Computed values

| Compound | Space group | Method | Remark | Energy of mixing ΔE_mix (reference states: Hf2AlN and Hf2AlC, both in space group R-3m) [meV atom⁻¹] |
|---|---|---|---|---|
| Hf6Al3CN2 | C2/m | HISS | doubtful | -26.13 |